crystal & case & method & remark & result \\
\hline
Ge–H bond oxidation in GeH(GeH3)2-H (germanium cluster model) by aqueous Cl2 & concerted oxidation with 3 additional explicit waters, etchant concentration 1 mol L⁻¹ & LC-ωPBE-D3(BJ)/SMD//B3LYP-D4 & this method missed its lab check; the change with temperature is unreliable; rough, as its top isn't a saddle; ωB97M-V's barriers for Ge and SiGe are far above those from measured etch rates & log10 of the Eyring rate per bond in s⁻¹ (80 °C, 1 mol/L of etchant) 8.8 \\
the aqueous cleavage of the Si-O bond of Si(OSiH3)2F-OSiH3 (a cluster model of SiO2) by H3PO4 with H3O⁺ & 3 further explicit waters, etchant at 1 mol/L, its parts already together, associative path & PBE0-D3(BJ)/SMD//B3LYP-D4 & this method missed its lab check; the change with temperature is unreliable & log10 of the Eyring rate per bond in s⁻¹ (80 °C, 1 mol/L of preassociated etchant) 0.6; log10 of the Eyring rate per bond in s⁻¹ (160 °C, 1 mol/L of preassociated etchant) 0.8 \\
Sn-O bond breaking by HF2⁻(aq) in SnO2 modeled as a Sn(OH)3-OSn(OH)3 cluster & 6 additional explicit waters, etchant concentration 1 mol/L, via initial coordination of the entering group to the metal & ωB97M-V/C-PCM//B3LYP-D4 & this method missed its lab check; the change with temperature is unreliable; the metal has fewer neighbors than in many solids, so may react far more easily than its film; the metal may hold too few waters; ωB97M-V's barriers on metals are below measured ones; forms with a further bridge, which can be much lower, were left out & log10 of the Eyring rate per bond in s⁻¹ (80 °C, 1 mol/L of etchant) 2.6 \\
water-induced Si–Cl bond scission in the Si(SiH3)3–Cl cluster model of post-halogen-etch Si in aqueous media & +2 explicit H2O, pure H2O, associative & r2SCAN-D4/SMD//B3LYP-D4 & this method missed its lab check; the change with temperature is unreliable & log10 of the Eyring rate per bond in s⁻¹ (80 °C, in pure water) 7.4; log10 of the Eyring rate per bond in s⁻¹ (160 °C, in pure water) 6.8 \\
Ti–N bond breaking by HF2⁻(aq) in the TiF3-NH2 cluster model of an oxidized Ti nitride surface & 3 additional explicit waters, etchant concentration 1 mol/L, via initial coordination of the entering group to the metal & LC-ωPBE-D3(BJ)/SMD//B3LYP-D4 & this method missed its lab check; the change with temperature is unreliable; another path, with a much lower barrier, may be taken instead; the metal has fewer neighbors than in many solids, so may react far more easily than its film; the metal may hold too few waters; ωB97M-V's barriers on metals are below measured ones & log10 of the Eyring rate per bond in s⁻¹ (80 °C, 1 mol/L of etchant) 5.4 \\
breaking of the Al-As bond in a cluster model of AlAs, AlCl2(H2O)-AsH2, on reaction with HCl in the aqueous phase & 3 additional explicit water molecules, 1 M preassociated etchant, incoming ligand binds to the metal first & PBE0-D3(BJ)/SMD//B3LYP-D4 & this method missed its lab check; the change with temperature is unreliable; the metal has fewer neighbors than in many solids, so may react far more easily than its film; the metal may hold too few waters; ωB97M-V's barriers on metals are below measured ones & log10 of the Eyring rate per bond in s⁻¹ (80 °C, 1 mol/L of preassociated etchant) 6.0 \\
aqueous-phase scission of the Si-O linkage by H2PO4⁻ in the Si(CH3)(OH)2-OSi(OH)3 cluster representing an organosilicate low-κ dielectric & microsolvated by 3 extra waters, 1 mol/L etchant, associative route & r2SCAN-D4/SMD//B3LYP-D4 & this method missed its lab check; the change with temperature is unreliable & log10 of the Eyring rate per bond in s⁻¹ (80 °C, 1 mol/L of etchant) 0.4; log10 of the Eyring rate per bond in s⁻¹ (160 °C, 1 mol/L of etchant) 2.0 \\
Si–O bond-breaking reaction of water with Si(OSiH3)3-OH (a cluster mimicking SiO2) promoted by aqueous ethane-1,2-diamine & microsolvated by 3 extra waters, 1 mol/L etchant, associative route & ωB97M-V/C-PCM//B3LYP-D4 & this method missed its lab check; the change with temperature is unreliable & log10 of the Eyring rate per bond in s⁻¹ (80 °C, 1 mol/L of etchant) 4.5 \\
aqueous cleavage of the Ge-O bond of Ge(GeH3)3-OH (a cluster model of germanium) by F⁻ & microsolvated by 3 extra waters, 1 mol/L etchant, associative route & PBE0-D3(BJ)/SMD//B3LYP-D4 & this method missed its lab check; rough, as its top isn't a saddle & log10 of the Eyring rate per bond in s⁻¹ (25 °C, 1 mol/L of etchant) -1.3 \\
the aqueous cleavage of the Si-O bond of Si(OH)F2-OSiH3 (a cluster model of SiO2) by F⁻ & 4 further explicit waters, etchant at 1 mol/L, associative path & LC-ωPBE-D3(BJ)/SMD//B3LYP-D4 & this method missed its lab check; the change with temperature is unreliable & log10 of the Eyring rate per bond in s⁻¹ (80 °C, 1 mol/L of etchant) 3.8 \\
Ge–Si bond oxidation by aqueous H2O2/NH3 in the GeH3-SiH3 cluster model of SiGe & stepwise oxidation by 1 molar preassociated etchant with 3 added explicit waters & ωB97M-V/C-PCM//B3LYP-D4 & this method missed its lab check; the change with temperature is unreliable; ωB97M-V's barriers for Ge and SiGe are far above those from measured etch rates & log10 of the Eyring rate per bond in s⁻¹ (80 °C, 1 mol/L of preassociated etchant) -0.9 \\
aqueous-phase Si–N bond scission in the SiCN cluster model Si(CH3)3-NHSiH3 by HF in the presence of HCl & extra explicit H2O: 3, etchant: 1 mol/L, preassociated, pathway: direct, no adduct & LC-ωPBE-D3(BJ)/SMD//B3LYP-D4 & this method missed its lab check; the change with temperature is unreliable; ωB97M-V's Si-N barriers are far below those from measured etch rates & log10 of the Eyring rate per bond in s⁻¹ (80 °C, 1 mol/L of preassociated etchant) 6.8 \\
cleavage of the Si–Si bond in the Si cluster model SiF3-Si(OH)3 by aqueous HF2⁻ & microsolvated by 3 extra waters, 1 mol/L etchant, associative route & LC-ωPBE-D3(BJ)/SMD//B3LYP-D4 & this method missed its lab check; the change with temperature is unreliable & log10 of the Eyring rate per bond in s⁻¹ (80 °C, 1 mol/L of etchant) 1.0 \\
aqueous oxidation of the Si-H bond of Si(OH)-H on an edge of a ten-atom cage cut from silicon and capped with H, as on a (100) face (a cluster model of silicon) by H2O2 with F⁻ & stepwise oxidation by 1 molar preassociated etchant with 3 added explicit waters & ωB97M-V/C-PCM//B3LYP-D4 & this method missed its lab check; the change with temperature is unreliable & log10 of the Eyring rate per bond in s⁻¹ (80 °C, 1 mol/L of preassociated etchant) -1.5 \\
wet-etch step in which HF2⁻, with NH4⁺ present, breaks the Si-Si bond of SiF-Si at a corner of a ten-atom silicon cluster terminated by H (cluster model of the (111) Si face), in aqueous solution & associative mechanism, 3 additional explicit waters, preformed etchant complex at 1 mol/L & PBE0-D3(BJ)/SMD//B3LYP-D4 & this method missed its lab check; the change with temperature is unreliable & log10 of the Eyring rate per bond in s⁻¹ (80 °C, 1 mol/L of preassociated etchant) -2.5 \\
aqueous cleavage of the Si-O bond of Si(OH)3-OAl(OH)3⁻ (a cluster model of a silicate of Al) by HF with H3O⁺ & associative mechanism, 3 additional explicit waters, preformed etchant complex at 1 mol/L & r2SCAN-D4/SMD//B3LYP-D4 & this method missed its lab check; the change with temperature is unreliable; the metal has fewer neighbors than in many solids, so may react far more easily than its film; the metal may hold too few waters; forms with a further bridge, which can be much lower, were left out & log10 of the Eyring rate per bond in s⁻¹ (80 °C, 1 mol/L of preassociated etchant) 6.1 \\
the aqueous oxidation of the Si-H bond of SiH(SiH3)2-H (a cluster model of silicon) by H2O2 with HF & 3 further explicit waters, etchant at 1 mol/L, its parts already together, one-step oxidation & ωB97M-V/C-PCM//B3LYP-D4 & this method missed its lab check; the change with temperature is unreliable & log10 of the Eyring rate per bond in s⁻¹ (80 °C, 1 mol/L of preassociated etchant) -10.9 \\
the aqueous cleavage of the Si-O bond of Si(OH)3-OC(O)CH3 (a cluster model of deposited SiO2) by H3PO4 & 3 further explicit waters, etchant at 1 mol/L, associative path & LC-ωPBE-D3(BJ)/SMD//B3LYP-D4 & this method missed its lab check; the change with temperature is unreliable & log10 of the Eyring rate per bond in s⁻¹ (80 °C, 1 mol/L of etchant) 5.2; log10 of the Eyring rate per bond in s⁻¹ (160 °C, 1 mol/L of etchant) 4.4 \\
Si–F bond-breaking reaction in the aqueous acid hydrolysis of Si(OH)3-F by H3O⁺ & etchant at 1 mol/L, no additional explicit waters, associative path & ωB97M-V/C-PCM//B3LYP-D4 & this method missed its lab check; the change with temperature is unreliable; with so few waters the barrier may be far off & log10 of the Eyring rate per bond in s⁻¹ (80 °C, 1 mol/L of etchant) -6.7; log10 of the Eyring rate per bond in s⁻¹ (160 °C, 1 mol/L of etchant) -4.3 \\
acid hydrolysis of the Si–Si bond in the silicon cluster model SiF3-SiH3 by H3O⁺ in aqueous solution & microsolvated by 3 extra waters, 1 mol/L etchant, associative route & DLPNO-CCSD(T)/CBS//B3LYP-D4 plus ωB97M-V/SMD solvation & this method missed its lab check; the change with temperature is unreliable; probably too high, as the hydronium must stay beside the bond & log10 of the Eyring rate per bond in s⁻¹ (80 °C, 1 mol/L of etchant) -16.2; log10 of the Eyring rate per bond in s⁻¹ (160 °C, 1 mol/L of etchant) -12.8 \\
F⁻-mediated splitting of TaO(OH)2-OTaO(OH)2 (Ta2O5 model cluster) at its Ta–O bond under aqueous conditions & without additional explicit water molecules, etchant 1 mol L⁻¹, route in which the metal binds the incoming group first & ωB97M-V/C-PCM//B3LYP-D4 & this method missed its lab check; the change with temperature is unreliable; the metal has fewer neighbors than in many solids, so may react far more easily than its film; the metal may hold too few waters; with so few waters the barrier may be far off; ωB97M-V's barriers on metals are below measured ones; forms with a further bridge, which can be much lower, were left out & log10 of the Eyring rate per bond in s⁻¹ (80 °C, 1 mol/L of etchant) -2.7 \\
H3PO4-mediated Si–N bond cleavage in the SiF3-N(SiH3)2 cluster model of SiN_x in water & microsolvated by 2 extra waters, 1 mol/L etchant, associative route & ωB97M-V/C-PCM//B3LYP-D4 & this method missed its lab check; the change with temperature is unreliable; ωB97M-V's Si-N barriers are far below those from measured etch rates & log10 of the Eyring rate per bond in s⁻¹ (80 °C, 1 mol/L of etchant) 5.8; log10 of the Eyring rate per bond in s⁻¹ (160 °C, 1 mol/L of etchant) 5.1 \\
oxidation of the Si–Ge bond in the SiGe cluster model SiH2(GeH3)-GeH3 by Cl2 in aqueous solution & concerted oxidation with 3 additional explicit waters, etchant concentration 1 mol L⁻¹ & LC-ωPBE-D3(BJ)/SMD//B3LYP-D4 & this method missed its lab check; the change with temperature is unreliable; ωB97M-V's barriers for Ge and SiGe are far above those from measured etch rates & log10 of the Eyring rate per bond in s⁻¹ (80 °C, 1 mol/L of etchant) -6.4 \\
wet-etch step in which aqueous HF2⁻ cleaves the SiC or SiCO model cluster SiF3-CH2Si(OH)3 at the Si-C bond & microsolvated by 3 extra waters, 1 mol/L etchant, associative route & LC-ωPBE-D3(BJ)/SMD//B3LYP-D4 & this method missed its lab check; the change with temperature is unreliable & log10 of the Eyring rate per bond in s⁻¹ (80 °C, 1 mol/L of etchant) -4.6 \\